Relaxed structures from a DFT study of these cases:
- HfCl4 adsorbed on a full inhibitor layer of butanethiol (bound by BuSH → C4H9S* + ½ H2; 6.1 per nm²) on bare W(110)
- the reaction HfCl4 → HfCl3* + Cl* at a full inhibitor layer of butanethiol (bound by BuSH → C4H9S* + ½ H2; 6.1 per nm²) on bare W(110)
- the reaction [C4H9S]* + HfCl4 → Cl* + [C4H9S]HfCl3 at a full inhibitor layer of butanethiol (bound by BuSH → C4H9S* + ½ H2; 6.1 per nm²) on bare W(110)
- HfCl4 adsorbed on a full inhibitor layer of butanethiol (bound by BuSH → C4H9S* + ½ H2; 6.1 per nm²), less one molecule per cell, on bare W(110)
- the reaction [C4H9S]* + HfCl4 → Cl* + [C4H9S]HfCl3* at a full inhibitor layer of butanethiol (bound by BuSH → C4H9S* + ½ H2; 6.1 per nm²), less one molecule per cell, on bare W(110)
- the reaction HfCl4 → HfCl3* + Cl* at a full inhibitor layer of butanethiol (bound by BuSH → C4H9S* + ½ H2; 6.1 per nm²), less one molecule per cell, on bare W(110)

They can include metastable forms and reference structures, such as a clean host or a free molecule. Learned potentials proposed many of the starting structures, and made any amorphous part.

A slab (C36Cl4H81HfS9W84), relaxed in r2SCAN+rVV10 with the first 42 atoms held:
215
Lattice="12.9382 0 0 -5.9863 11.47 0 0 0 32.5" pbc="T T F"
W 3.862 0.273 6
W 11.586 0.819 6
W 6.373 1.365 6
W 1.159 1.912 6
W 8.883 2.458 6
W 3.669 3.004 6
W -1.545 3.55 6
W 6.179 4.096 6
W 0.965 4.643 6
W 8.69 5.189 6
W 3.476 5.735 6
W -1.738 6.281 6
W 5.986 6.827 6
W 0.772 7.374 6
W 8.497 7.92 6
W 3.283 8.466 6
W -1.931 9.012 6
W 5.793 9.558 6
W 0.579 10.104 6
W -4.635 10.651 6
W 3.09 11.197 6
W 0 0 8.235
W 7.724 0.546 8.235
W 2.51 1.092 8.235
W 10.235 1.639 8.235
W 5.021 2.185 8.235
W -0.193 2.731 8.235
W 7.531 3.277 8.235
W 2.317 3.823 8.235
W 10.042 4.37 8.235
W 4.828 4.916 8.235
W -0.386 5.462 8.235
W 7.338 6.008 8.235
W 2.124 6.554 8.235
W -3.09 7.101 8.235
W 4.635 7.647 8.235
W -0.579 8.193 8.235
W 7.145 8.739 8.235
W 1.931 9.285 8.235
W -3.283 9.832 8.235
W 4.441 10.378 8.235
W -0.772 10.924 8.235
W 3.857 0.275 10.449
W 8.878 2.466 10.448
W 3.683 2.997 10.444
W -4.624 10.651 10.446
W 11.589 0.819 10.483
W 6.382 1.353 10.452
W 1.164 1.913 10.495
W -1.545 3.557 10.499
W 6.17 4.102 10.457
W 0.971 4.639 10.493
W 8.692 5.186 10.458
W 3.471 5.74 10.505
W -1.75 6.288 10.453
W 5.988 6.83 10.477
W 0.752 7.362 10.484
W 8.489 7.92 10.455
W 3.276 8.449 10.473
W -1.925 9.011 10.452
W 5.792 9.562 10.495
W 0.577 10.098 10.465
W 3.103 11.205 10.49
W 7.712 0.55 12.619
W 2.517 1.098 12.623
W 5.019 2.166 12.636
W -0.205 2.709 12.613
W 7.522 3.266 12.626
W 10.038 4.367 12.625
W 4.851 4.897 12.625
W -3.098 7.097 12.624
W -0.592 8.204 12.635
W 7.16 8.744 12.612
W -3.278 9.822 12.632
W 4.391 10.289 12.63
W -0.789 10.925 12.643
W 2.35 3.785 12.741
W 7.339 5.994 12.658
W 2.118 6.605 12.678
W 1.887 9.289 12.666
W 10.2 1.636 12.766
W -0.429 5.48 12.779
W 4.638 7.611 12.803
W -5.963 11.436 12.759
S 11.246 0.235 14.436
S 9.049 3.047 14.513
S 0.668 4.108 14.452
S -1.563 6.887 14.521
S 6.578 7.362 14.533
S 0.793 10.632 14.485
S -4.142 11.101 14.518
S 4.241 3.431 14.553
S 3.332 6.806 14.758
H 3.699 0.561 15.744
H 6.885 1.234 15.728
H 2.486 8.903 15.699
H 6.236 3.996 15.767
H 9.1 5.115 15.756
H 8.457 8.161 15.814
H -1.423 8.92 15.811
H 8.36 0.263 15.946
H 10.637 4.241 15.908
C 7.267 0.233 15.951
C 2.631 0.508 15.979
H 2.231 1.526 15.982
C 5.179 4.136 16.012
C 9.549 4.137 15.955
H 4.954 5.205 16.023
C -1.03 7.916 15.998
H 0.063 7.96 15.963
C 3.218 8.16 16.023
C 7.38 8.17 16.01
H 4.204 8.635 16.014
H 7.039 9.208 16.007
C 11.662 0.856 16.139
H -0.19 0.964 16.121
H 11.215 1.851 16.172
C 1.056 4.692 16.181
H 2.144 4.771 16.192
H 0.64 5.7 16.213
H 0.94 2.816 17.233
H 7.982 3.417 17.229
H 7.363 6.404 17.232
H -2.652 7.259 17.239
H -3.208 10.223 17.206
H 5.653 10.459 17.21
H -0.375 11.128 17.191
C 0.721 11.132 17.239
H 4.125 11.316 17.239
H 5.093 2.408 17.292
H 9.464 2.501 17.35
H 3.66 3.411 17.348
C 4.756 3.452 17.297
C 9.073 3.521 17.255
H -0.554 3.736 17.253
C 0.537 3.832 17.31
C -1.557 7.307 17.282
H 5.901 7.36 17.338
C 6.994 7.437 17.28
H 1.021 10.082 17.334
C -3.648 11.227 17.263
C 5.21 11.458 17.286
H -1.218 6.267 17.364
H 1.839 7.31 17.448
C 2.904 7.564 17.387
H -4.73 11.071 17.36
H 3.441 6.612 17.499
H 3.938 0.614 18.422
H 6.838 1.477 18.392
H 9.061 5.346 18.399
H 2.79 9.446 18.438
C 7.172 0.437 18.47
C 2.854 0.483 18.502
H 8.268 0.481 18.473
H 2.437 1.497 18.523
C 5.282 4.17 18.537
H 6.372 4.258 18.475
C 9.488 4.34 18.472
H 10.575 4.479 18.459
H 4.906 5.2 18.536
C -1.121 8.081 18.524
C 7.521 8.124 18.536
H -0.027 8.152 18.536
H 8.612 8.205 18.476
C 3.284 8.475 18.548
H 4.359 8.682 18.497
H -1.483 9.113 18.453
C 11.586 0.637 18.615
H -0.264 0.765 18.641
H 11.172 1.651 18.647
H 7.152 9.156 18.56
C 0.935 4.446 18.654
H 2.027 4.539 18.692
H 0.551 5.471 18.704
C 4.889 3.48 19.837
C 9.078 3.69 19.785
H 7.491 6.376 19.827
H -2.698 7.378 19.849
C -1.606 7.443 19.82
C 7.12 7.405 19.816
H -3.052 10.221 19.812
C -3.474 11.229 19.798
H -0.397 11.253 19.81
C 0.696 11.297 19.777
C 5.144 11.33 19.843
H 5.288 2.463 19.882
H 0.842 2.638 19.857
H 9.531 2.702 19.9
H 3.801 3.406 19.928
H -0.649 3.579 19.866
H 7.994 3.567 19.858
C 0.442 3.655 19.859
H -1.219 6.426 19.929
H 6.031 7.357 19.915
C 2.94 7.866 19.901
H 1.065 10.274 19.896
H 5.577 10.327 19.863
H -4.557 11.129 19.92
H 4.057 11.218 19.863
H 3.436 6.9 20.032
H 1.864 7.693 19.994
H 7.019 0.406 20.64
H 9.404 4.311 20.625
H 2.898 0.295 20.668
H 5.261 4.024 20.707
H 7.513 7.908 20.703
H -1.284 8.014 20.693
H 3.246 8.514 20.726
H 11.428 0.37 20.762
H 0.745 4.131 20.793
Cl 9.069 1.702 22.771
Cl 7.313 5.087 22.829
Cl -1.822 4.925 22.872
Hf 9.158 3.885 23.531
Cl 9.13 3.83 25.831

A slab (C36Cl4H81HfS9W84), relaxed in r2SCAN+rVV10 with the first 42 atoms held:
215
Lattice="12.9382 0 0 -5.9863 11.47 0 0 0 32.5" pbc="T T F"
W 3.862 0.273 6
W 11.586 0.819 6
W 6.373 1.365 6
W 1.159 1.912 6
W 8.883 2.458 6
W 3.669 3.004 6
W -1.545 3.55 6
W 6.179 4.096 6
W 0.965 4.643 6
W 8.69 5.189 6
W 3.476 5.735 6
W -1.738 6.281 6
W 5.986 6.827 6
W 0.772 7.374 6
W 8.497 7.92 6
W 3.283 8.466 6
W -1.931 9.012 6
W 5.793 9.558 6
W 0.579 10.104 6
W -4.635 10.651 6
W 3.09 11.197 6
W 0 0 8.235
W 7.724 0.546 8.235
W 2.51 1.092 8.235
W 10.235 1.639 8.235
W 5.021 2.185 8.235
W -0.193 2.731 8.235
W 7.531 3.277 8.235
W 2.317 3.823 8.235
W 10.042 4.37 8.235
W 4.828 4.916 8.235
W -0.386 5.462 8.235
W 7.338 6.008 8.235
W 2.124 6.554 8.235
W -3.09 7.101 8.235
W 4.635 7.647 8.235
W -0.579 8.193 8.235
W 7.145 8.739 8.235
W 1.931 9.285 8.235
W -3.283 9.832 8.235
W 4.441 10.378 8.235
W -0.772 10.924 8.235
W -4.618 10.646 10.441
W 3.855 0.275 10.458
W 11.598 0.819 10.488
W 6.375 1.355 10.456
W 1.156 1.915 10.492
W 8.874 2.464 10.452
W 3.674 3.004 10.471
W -1.563 3.542 10.48
W 6.168 4.099 10.462
W 0.968 4.63 10.472
W 8.69 5.187 10.46
W 3.473 5.744 10.492
W -1.742 6.275 10.469
W 5.984 6.831 10.48
W 0.768 7.37 10.465
W 8.49 7.916 10.453
W 3.281 8.453 10.474
W -1.924 9.003 10.453
W 5.792 9.561 10.485
W 0.581 10.099 10.467
W 3.104 11.206 10.488
W 7.716 0.544 12.62
W 2.527 1.083 12.636
W 7.531 3.264 12.624
W 10.035 4.37 12.639
W 4.836 4.895 12.635
W -3.094 7.098 12.64
W -0.588 8.2 12.626
W 7.157 8.749 12.616
W -3.284 9.816 12.642
W 4.397 10.297 12.638
W -0.778 10.914 12.644
W 5.016 2.171 12.666
W -0.188 2.785 12.682
W 2.305 3.801 12.724
W -0.41 5.472 12.652
W 7.338 5.999 12.663
W 2.103 6.555 12.668
W 1.895 9.286 12.666
W -5.961 11.434 12.693
W 10.21 1.647 12.76
W 4.638 7.624 12.779
S 11.298 0.237 14.412
S 9.075 3.02 14.516
S -1.489 6.768 14.48
S 0.818 10.622 14.491
S 4.406 3.486 14.616
S 6.634 7.368 14.553
S -4.007 11.095 14.576
S 1.099 2.942 14.726
S 3.374 6.715 14.724
H 4.044 0.073 15.745
H 0.286 5.011 15.744
H 2.517 8.779 15.729
H 6.902 1.199 15.778
H 6.494 3.872 15.79
H 9.254 5.051 15.807
H 8.618 7.982 15.775
H -1.304 8.808 15.771
H 8.421 0.278 15.897
H 10.753 4.1 15.889
C -0.924 7.798 15.948
H 0.169 7.813 15.897
C 7.331 0.208 15.957
C 3 0.267 16.008
H 2.834 1.346 16.024
C 9.663 4.049 15.971
C 5.452 4.103 16.026
C 0.997 4.239 16.047
H 5.321 5.188 16.031
C 3.266 8.039 16.02
C 7.554 8.081 16.01
H 4.244 8.528 16.017
H 7.31 9.147 16.032
H -0.173 0.908 16.138
H 1.995 4.686 16.074
C 11.684 0.752 16.152
H 11.2 1.724 16.249
H 5.764 10.299 17.122
H 7.455 6.32 17.238
H -2.535 7.166 17.218
C -1.439 7.199 17.242
H 4.197 11.082 17.207
H 5.214 2.407 17.334
H 8.105 3.359 17.275
C 9.197 3.437 17.276
H 3.858 3.512 17.331
C 4.955 3.474 17.316
H -1.11 6.156 17.316
C 7.143 7.371 17.285
H -3.126 10.02 17.302
H 1.225 10.022 17.317
H -0.222 11.001 17.256
C -3.424 11.076 17.301
C 0.872 11.058 17.257
C 5.275 11.271 17.25
H 9.567 2.408 17.362
H 1.182 2.623 17.45
H -0.415 3.335 17.408
C 0.653 3.583 17.376
H 3.554 6.444 17.425
H 1.924 7.07 17.398
C 2.976 7.376 17.357
H 6.048 7.353 17.354
H -4.521 11.076 17.356
H 6.972 1.395 18.424
H -2.191 4.367 18.442
H 9.247 5.26 18.419
H -1.326 9.006 18.409
C 3.115 0.312 18.536
H 4.207 0.362 18.473
C 7.337 0.363 18.483
H 8.431 0.435 18.457
H 2.774 1.354 18.532
H 6.579 4.19 18.545
C 9.659 4.247 18.483
H 5.171 5.219 18.546
H 0.537 5.41 18.522
C -0.971 7.971 18.473
H 0.123 8.033 18.462
C 7.712 8.033 18.536
H -4.133 8.057 18.471
H 4.388 8.499 18.51
H 2.794 9.208 18.483
C 11.64 0.407 18.605
H -0.214 0.573 18.628
C 5.484 4.168 18.566
C 1.022 4.43 18.59
H 2.099 4.632 18.568
C 3.322 8.251 18.555
H 7.398 9.083 18.558
H 11.192 1.405 18.681
C 9.27 3.607 19.807
H 7.613 6.294 19.836
H -2.524 7.289 19.839
C -1.433 7.342 19.783
C 7.284 7.337 19.821
H 5.696 10.049 19.783
H 4.152 10.898 19.833
C 5.235 11.04 19.806
C -3.285 11.107 19.837
C 0.912 11.202 19.799
H 5.344 2.472 19.916
H 9.707 2.611 19.912
H 3.909 3.497 19.897
C 5.002 3.51 19.852
H 8.187 3.506 19.911
C 0.647 3.756 19.903
H -1.054 6.322 19.886
H 6.195 7.335 19.923
C 3.003 7.58 19.884
H -2.926 10.074 19.878
H 1.292 10.181 19.894
H -4.374 11.077 19.937
H -0.178 11.151 19.872
H 1.139 2.783 19.997
H -0.432 3.583 19.965
H 3.536 6.629 19.98
H 1.935 7.363 19.971
H 9.632 4.223 20.637
H -1.084 7.914 20.645
H 11.517 0.053 20.74
H 3.101 0.164 20.706
H 7.263 0.305 20.655
H 5.368 4.037 20.736
H 7.701 7.829 20.703
H 3.287 8.209 20.731
H 0.935 4.362 20.765
Cl 9.621 1.699 22.849
Cl 7.47 4.845 22.877
Cl -1.684 5.144 22.868
Hf 9.451 3.886 23.573
Cl 9.458 3.868 25.873

A slab (C36H81S9W84), relaxed in r2SCAN+rVV10 with the first 42 atoms held:
210
Lattice="12.9382 0 0 -5.9863 11.47 0 0 0 27.5" pbc="T T F"
W 3.862 0.273 6
W 11.586 0.819 6
W 6.373 1.365 6
W 1.159 1.912 6
W 8.883 2.458 6
W 3.669 3.004 6
W -1.545 3.55 6
W 6.179 4.096 6
W 0.965 4.643 6
W 8.69 5.189 6
W 3.476 5.735 6
W -1.738 6.281 6
W 5.986 6.827 6
W 0.772 7.374 6
W 8.497 7.92 6
W 3.283 8.466 6
W -1.931 9.012 6
W 5.793 9.558 6
W 0.579 10.104 6
W -4.635 10.651 6
W 3.09 11.197 6
W 0 0 8.235
W 7.724 0.546 8.235
W 2.51 1.092 8.235
W 10.235 1.639 8.235
W 5.021 2.185 8.235
W -0.193 2.731 8.235
W 7.531 3.277 8.235
W 2.317 3.823 8.235
W 10.042 4.37 8.235
W 4.828 4.916 8.235
W -0.386 5.462 8.235
W 7.338 6.008 8.235
W 2.124 6.554 8.235
W -3.09 7.101 8.235
W 4.635 7.647 8.235
W -0.579 8.193 8.235
W 7.145 8.739 8.235
W 1.931 9.285 8.235
W -3.283 9.832 8.235
W 4.441 10.378 8.235
W -0.772 10.924 8.235
W -4.618 10.647 10.44
W 3.855 0.276 10.457
W 11.597 0.819 10.487
W 6.376 1.356 10.458
W 1.156 1.915 10.49
W 8.875 2.465 10.454
W 3.674 3.004 10.47
W -1.564 3.541 10.482
W 6.168 4.098 10.463
W 0.968 4.63 10.473
W 8.69 5.187 10.461
W 3.473 5.744 10.491
W -1.743 6.275 10.469
W 5.984 6.831 10.48
W 0.767 7.37 10.464
W 8.491 7.916 10.453
W 3.281 8.453 10.474
W -1.924 9.003 10.453
W 5.792 9.561 10.484
W 0.581 10.099 10.467
W 3.104 11.207 10.489
W 7.714 0.542 12.623
W 2.526 1.085 12.636
W 7.532 3.265 12.624
W 10.034 4.371 12.646
W 4.834 4.895 12.638
W -3.094 7.099 12.642
W -0.588 8.201 12.625
W 7.157 8.75 12.615
W -3.285 9.819 12.645
W 4.396 10.297 12.637
W -0.781 10.914 12.641
W 5.016 2.171 12.666
W -0.188 2.782 12.68
W 2.303 3.802 12.719
W -0.412 5.472 12.654
W 7.337 5.999 12.661
W 2.103 6.554 12.668
W 1.896 9.284 12.662
W -5.963 11.435 12.686
W 10.209 1.649 12.763
W 4.638 7.624 12.776
S 11.303 0.236 14.41
S 9.075 3.02 14.521
S -1.486 6.773 14.481
S 0.804 10.6 14.487
S 4.414 3.486 14.622
S 6.637 7.369 14.554
S -3.996 11.103 14.581
S 1.102 2.944 14.723
S 3.377 6.71 14.721
H 4.068 0.071 15.735
H 0.283 5.01 15.743
H 2.52 8.776 15.721
H 6.881 1.172 15.782
H 6.513 3.868 15.785
H 8.627 7.994 15.763
H -1.297 8.803 15.788
H 8.404 0.257 15.898
H 10.746 4.079 15.922
H 9.243 5.024 15.854
H 0.169 7.798 15.913
C 7.314 0.182 15.955
C 3.027 0.273 16.002
H 2.869 1.355 16.014
C 9.656 4.021 16.002
C 5.473 4.106 16.021
C 1.001 4.243 16.043
H 5.35 5.192 16.018
C -0.925 7.788 15.961
C 3.27 8.039 16.013
C 7.563 8.095 16.001
H 4.248 8.529 16.007
H 7.319 9.161 16.015
C 11.696 0.753 16.146
H -0.159 0.897 16.13
H 1.996 4.696 16.064
H 11.223 1.731 16.242
H 5.757 10.299 17.115
H 7.477 6.345 17.248
H -2.543 7.161 17.224
H -0.238 10.955 17.245
C 0.856 11.019 17.25
H 4.198 11.1 17.202
C 5.279 11.277 17.245
H 5.231 2.425 17.346
H 8.097 3.301 17.287
C 9.189 3.384 17.296
H 3.879 3.535 17.334
C 4.976 3.492 17.318
H -1.122 6.144 17.325
C -1.447 7.188 17.251
H 6.061 7.37 17.35
C 7.157 7.395 17.283
H -3.102 10.037 17.308
H 1.215 9.985 17.302
C -3.398 11.093 17.3
H 9.561 2.355 17.363
H 1.201 2.629 17.444
H -0.399 3.335 17.415
C 0.668 3.587 17.375
H 3.563 6.448 17.421
H 1.932 7.073 17.397
C 2.984 7.379 17.352
H -4.494 11.094 17.354
H 6.938 1.347 18.434
H -1.325 8.997 18.411
C 3.139 0.336 18.532
C 7.31 0.317 18.484
H 4.231 0.387 18.47
H 8.403 0.397 18.463
H 2.797 1.377 18.522
H 6.605 4.215 18.536
C 9.637 4.169 18.527
H -2.212 4.284 18.502
H 2.118 4.648 18.55
H 5.199 5.246 18.535
H 9.231 5.186 18.473
H 0.548 5.41 18.525
C -0.977 7.96 18.481
H 0.118 8.016 18.473
H -4.127 8.1 18.469
C 7.718 8.074 18.528
C 3.333 8.256 18.547
H 4.399 8.504 18.5
H 7.402 9.123 18.535
H 2.805 9.213 18.475
C 11.65 0.408 18.6
H -0.203 0.562 18.623
C 5.511 4.196 18.561
C 1.043 4.435 18.585
H 11.212 1.409 18.677
C 9.222 3.511 19.838
H 7.616 6.353 19.849
H -2.539 7.294 19.841
C -1.448 7.341 19.792
C 7.283 7.394 19.819
H 5.698 10.052 19.78
H 4.153 10.898 19.815
C 5.236 11.042 19.798
C -3.262 11.136 19.835
C 0.883 11.14 19.792
H 5.36 2.505 19.916
H 9.651 2.509 19.929
H 8.136 3.406 19.904
H 3.939 3.547 19.907
C 5.031 3.546 19.853
C 0.693 3.755 19.901
H -1.072 6.321 19.904
H 6.193 7.389 19.91
C 3.016 7.588 19.878
H -2.901 10.105 19.882
H 1.271 10.121 19.879
H -4.351 11.104 19.931
H -0.207 11.078 19.857
H 1.198 2.788 19.987
H -0.383 3.566 19.974
H 3.549 6.637 19.974
H 1.948 7.371 19.967
H 11.51 0.056 20.734
H 3.119 0.199 20.703
H 7.223 0.237 20.655
H 5.41 4.071 20.733
H 9.554 4.096 20.698
H -1.101 7.92 20.651
H 7.689 7.902 20.697
H 3.302 8.217 20.724
H 0.984 4.362 20.761

A slab (C32Cl4H72HfS8W84), relaxed in r2SCAN+rVV10 with the first 42 atoms held:
201
Lattice="12.9382 0 0 -5.9863 11.47 0 0 0 32.5" pbc="T T F"
W 3.862 0.273 6
W 11.586 0.819 6
W 6.373 1.365 6
W 1.159 1.912 6
W 8.883 2.458 6
W 3.669 3.004 6
W -1.545 3.55 6
W 6.179 4.096 6
W 0.965 4.643 6
W 8.69 5.189 6
W 3.476 5.735 6
W -1.738 6.281 6
W 5.986 6.827 6
W 0.772 7.374 6
W 8.497 7.92 6
W 3.283 8.466 6
W -1.931 9.012 6
W 5.793 9.558 6
W 0.579 10.104 6
W -4.635 10.651 6
W 3.09 11.197 6
W 0 0 8.235
W 7.724 0.546 8.235
W 2.51 1.092 8.235
W 10.235 1.639 8.235
W 5.021 2.185 8.235
W -0.193 2.731 8.235
W 7.531 3.277 8.235
W 2.317 3.823 8.235
W 10.042 4.37 8.235
W 4.828 4.916 8.235
W -0.386 5.462 8.235
W 7.338 6.008 8.235
W 2.124 6.554 8.235
W -3.09 7.101 8.235
W 4.635 7.647 8.235
W -0.579 8.193 8.235
W 7.145 8.739 8.235
W 1.931 9.285 8.235
W -3.283 9.832 8.235
W 4.441 10.378 8.235
W -0.772 10.924 8.235
W 3.859 0.275 10.456
W 11.583 0.814 10.481
W 6.375 1.358 10.459
W 1.169 1.912 10.487
W 8.881 2.466 10.462
W 3.682 3.005 10.462
W -1.549 3.56 10.487
W 6.171 4.102 10.461
W 0.957 4.629 10.481
W 8.693 5.187 10.456
W 3.465 5.727 10.496
W -1.743 6.293 10.462
W 5.983 6.826 10.466
W 0.77 7.36 10.496
W 8.489 7.918 10.459
W 3.278 8.457 10.453
W -1.922 9.007 10.461
W 5.8 9.566 10.483
W 0.58 10.1 10.466
W -4.627 10.653 10.463
W 3.093 11.207 10.483
W 7.711 0.556 12.612
W 2.517 1.086 12.62
W 5.016 2.173 12.649
W -0.225 2.678 12.601
W 7.516 3.27 12.643
W 10.032 4.373 12.619
W 4.825 4.929 12.645
W 2.162 6.617 12.614
W -3.098 7.091 12.65
W -0.567 8.197 12.645
W 7.159 8.732 12.613
W -3.282 9.814 12.643
W 4.406 10.319 12.611
W 7.337 5.998 12.652
W 4.634 7.624 12.691
W 1.911 9.274 12.692
W -0.782 10.918 12.653
W 10.21 1.632 12.768
W 2.328 3.809 12.779
W -0.405 5.466 12.78
W 6.958 11.445 12.77
S 0.555 3.967 14.435
S 11.165 0.126 14.466
S 9.065 3.146 14.545
S 4.123 3.48 14.528
S -1.527 6.905 14.53
S 6.386 7.284 14.493
S 0.8 10.669 14.493
S -4.113 11.129 14.543
H 3.803 0.461 15.746
H 6.625 1.272 15.7
H 8.876 5.232 15.741
H 8.297 8.083 15.712
H 5.883 4.547 15.787
H -1.386 8.96 15.786
C 7.171 0.352 15.93
H 8.241 0.571 15.891
C 7.228 8.148 15.937
H 6.934 9.2 15.9
C 2.735 0.509 15.979
H 2.427 1.558 15.962
C 9.412 4.309 15.979
C 4.815 4.431 15.993
H 10.484 4.522 15.966
H 4.342 5.416 15.971
C -1.002 7.957 15.996
H 0.091 7.985 15.976
H 4.626 9.013 15.95
H 3.144 9.912 15.957
C 4.895 11.124 16.243
C 0.503 3.891 16.286
H 0.237 1.763 16.439
H -1.258 2.669 16.441
C 4.119 9.844 16.449
H 1.549 3.911 16.6
H 0.031 4.827 16.594
H 10.372 0.517 16.68
H 5.897 11.069 16.675
C -0.232 2.676 16.823
H 4.966 2.66 17.192
H 7.886 3.464 17.226
H 7.173 6.436 17.225
H -2.646 7.294 17.204
C 6.85 7.484 17.243
H -3.301 10.237 17.229
H -0.312 11.003 17.226
C 0.767 11.192 17.241
C 4.548 3.671 17.275
C 8.963 3.668 17.276
C -1.555 7.38 17.283
H 5.76 7.46 17.341
H 1.242 10.211 17.346
C -3.615 11.287 17.277
H 9.446 2.689 17.384
H 3.467 3.538 17.407
H -1.182 6.358 17.423
H -4.707 11.266 17.385
H 3.663 7.408 17.742
H 2.167 8.322 17.773
C 3.949 9.553 17.937
C 3.173 8.273 18.198
H 4.074 0.508 18.398
C 7.113 0.586 18.446
H 8.185 0.815 18.417
H 6.606 1.553 18.363
C -0.224 2.683 18.353
H 6.194 4.497 18.391
H 8.79 5.496 18.403
H 8.542 8.169 18.386
H -1.562 9.233 18.378
H 7.176 9.252 18.424
H 4.935 9.49 18.411
H 3.442 10.396 18.419
C 2.983 0.493 18.5
H 2.674 1.544 18.52
C 5.113 4.363 18.511
C 9.281 4.521 18.5
H 10.355 4.734 18.518
C -1.188 8.212 18.508
C 7.449 8.191 18.456
H 4.692 5.372 18.591
H -0.098 8.298 18.573
H 12.448 0.553 18.699
H 10.944 1.47 18.708
H 0.813 2.71 18.704
H -0.678 3.616 18.705
C 11.998 1.503 18.995
Cl 1.467 5.6 19.308
H 3.077 8.075 19.268
H 5.238 2.573 19.742
C 4.822 3.583 19.785
H 7.794 3.651 19.825
C 8.868 3.856 19.807
H 7.27 6.527 19.843
H -2.823 7.549 19.78
C -1.732 7.617 19.8
C 6.99 7.582 19.774
H -3.091 10.239 19.819
H -0.289 11.171 19.837
C -3.396 11.289 19.808
C 0.78 11.39 19.771
H 9.385 2.903 19.941
H 3.742 3.462 19.923
H 5.902 7.635 19.869
H 1.313 10.441 19.878
H -1.345 6.607 19.956
H -4.479 11.318 19.954
H 12.044 1.567 20.084
H 7.033 0.552 20.621
H 7.427 8.1 20.63
H 3.053 0.312 20.666
H 5.229 4.077 20.668
H 9.101 4.487 20.667
H -1.45 8.216 20.668
Hf 1.84 5.269 21.564
Cl 1.748 3.007 22.04
Cl 3.845 6.253 22.154
Cl 0.162 6.307 22.751
